Computed values

optB88-vdW//rev-vdW-DF2 gives the reaction RuCp2* → Ru(Cp)* + (Cp)* on Ru(0001) precovered with 7.5 NH per nm² (1.59 nm² cell) (remark: the same calculation in rev-vdW-DF2 missed its lab check on clean surfaces' barriers; the barrier may be too high, as the path starts above the reactants' lowest state; DFT didn't follow the whole path; it binds differently on the clean surface; the clean surface's value is doubtful) an energy of the transition state less that on the clean surface, both relative to the gas of 0.73 eV.
RPBE//rev-vdW-DF2 gives CCHC* → CHC* + C* on O/Rh(111) (O precoverage = 13.9 nm⁻²) (1.01 nm² cell) (remark: the saddle has no imaginary mode on a rigid slab; the surface itself rearranges; the layer rearranges into a higher form than its reference, and a lower one may exist; the barrier may be too low, as DFT didn't follow the whole path) an energy of the transition state less that on the clean surface, both relative to the gas of 4.57 eV.
optB88-vdW//rev-vdW-DF2 gives the loss of one Cl atom from adsorbed MoOCl4 to the Mo(110) surface, leaving MoOCl3* and Cl*, at a CH3 precoverage of 7.1 per nm² (1.12 nm² cell) (remark: the same calculation in rev-vdW-DF2 missed its lab check on clean surfaces' barriers; the barrier may be too high, as the path starts above the reactants' lowest state; the layer rearranges into a higher form than its reference, and a lower one may exist; the clean surface's value is doubtful) an energy of the transition state less that on the clean surface, both relative to the gas of 3.88 eV.
optB88-vdW//rev-vdW-DF2 gives the reaction Al(CH3)2Cl* → Al(CH3)2* + Cl* on Al-terminated θ-CuAl2(001) precovered with 6.8 CH3 per nm² (1.46 nm² cell) (remark: the same calculation in rev-vdW-DF2 missed its lab check on clean surfaces' barriers; the surface itself rearranges; the layer rearranges into a higher form than its reference, and a lower one may exist; the saddle is mainly another motion than the bond's breaking; it binds differently on the clean surface) an energy of the transition state less that on the clean surface, both relative to the gas of 1.36 eV.